PBEsol predicts that the (110) surface of Sc4PdAg3 [P4/mmm] (11.8 Å film) has a computed bandgap of 0.00 eV.